We ran AMSET without the carriers' screening of phonons (r²SCAN's bands fitted to HSE06's, with spin-orbit coupling) on zinc-blende ZnTe and found that its share of polar phonons in the pure crystal's scattering of holes at 900 K is 93 %, its ratio of the best axis's peak power factor with holes at 900 K by AMSET to the worst axis's at that doping is 1.0, its peak power factor with holes at 900 K by AMSET along the best axis is 20.4 μW/(cm K²), its conductivity with 10¹⁹ holes per cm³ at 900 K by AMSET is 38 S/cm and its mobility with 10¹⁹ holes per cm³ at 900 K by AMSET is 23 cm²/(V s).

When LaAg3S3 (R-3, no. 148) is calculated with AMSET without the carriers' screening of phonons (r²SCAN's bands fitted to HSE06's, with spin-orbit coupling), the share of polar phonons in the pure crystal's scattering of holes at 900 K is 97 %, the ratio of the best axis's peak power factor with holes at 900 K by AMSET to the worst axis's at that doping is 1.1, the peak power factor with holes at 900 K by AMSET along the best axis is 7.0 μW/(cm K²), the conductivity with 10¹⁹ holes per cm³ at 900 K by AMSET is 3 S/cm and the mobility with 10¹⁹ holes per cm³ at 900 K by AMSET is 2 cm²/(V s).

We ran AMSET without the carriers' screening of phonons (r²SCAN's bands fitted to HSE06's, with spin-orbit coupling) on wurtzite-stannite Cu2MgSiS4 and found that its share of polar phonons in the pure crystal's scattering of holes at 900 K is 96 %, its ratio of the best axis's peak power factor with holes at 900 K by AMSET to the worst axis's at that doping is 3.2, its peak power factor with holes at 900 K by AMSET along the best axis is 14.9 μW/(cm K²), its conductivity with 10¹⁹ holes per cm³ at 900 K by AMSET is 5 S/cm and its mobility with 10¹⁹ holes per cm³ at 900 K by AMSET is 3 cm²/(V s).

When Rb4CdCl6 (R-3c) is calculated with AMSET without the carriers' screening of phonons (r²SCAN's bands fitted to HSE06's, with spin-orbit coupling), the share of polar phonons in the pure crystal's scattering of holes at 900 K is 98 %, the ratio of the best axis's peak power factor with holes at 900 K by AMSET to the worst axis's at that doping is 1.0, the peak power factor with holes at 900 K by AMSET along the best axis is 0.2 μW/(cm K²), the conductivity with 10¹⁹ holes per cm³ at 900 K by AMSET is 0.00 S/cm and the mobility with 10¹⁹ holes per cm³ at 900 K by AMSET is 0.0 cm²/(V s).

We ran AMSET without the carriers' screening of phonons (r²SCAN's bands fitted to HSE06's, with spin-orbit coupling) on MgCd2O3 (Cmc2_1, no. 36) and found that its share of polar phonons in the pure crystal's scattering of holes at 900 K is 80 %, its ratio of the best axis's peak power factor with holes at 900 K by AMSET to the worst axis's at that doping is 1.2, its peak power factor with holes at 900 K by AMSET along the best axis is 3.4 μW/(cm K²), its conductivity with 10¹⁹ holes per cm³ at 900 K by AMSET is 1 S/cm and its mobility with 10¹⁹ holes per cm³ at 900 K by AMSET is 0.0 cm²/(V s).

We ran AMSET without the carriers' screening of phonons (r²SCAN's bands fitted to HSE06's, with spin-orbit coupling) on Mg2GeSe4 (Pnma) and found that its share of polar phonons in the pure crystal's scattering of holes at 900 K is 97 %, its ratio of the best axis's peak power factor with holes at 900 K by AMSET to the worst axis's at that doping is 3.3, its peak power factor with holes at 900 K by AMSET along the best axis is 6.3 μW/(cm K²), its conductivity with 10¹⁹ holes per cm³ at 900 K by AMSET is 3 S/cm and its mobility with 10¹⁹ holes per cm³ at 900 K by AMSET is 2 cm²/(V s).

We ran AMSET without the carriers' screening of phonons (r²SCAN's bands fitted to HSE06's, with spin-orbit coupling) on TaI2Cl2 (Immm) and found that its share of polar phonons in the pure crystal's scattering of holes at 900 K is 92 %, its ratio of the best axis's peak power factor with holes at 900 K by AMSET to the worst axis's at that doping is 16.9, its peak power factor with holes at 900 K by AMSET along the best axis is 2.2 μW/(cm K²), its conductivity with 10¹⁹ holes per cm³ at 900 K by AMSET is 0.00 S/cm and its mobility with 10¹⁹ holes per cm³ at 900 K by AMSET is 0.0 cm²/(V s).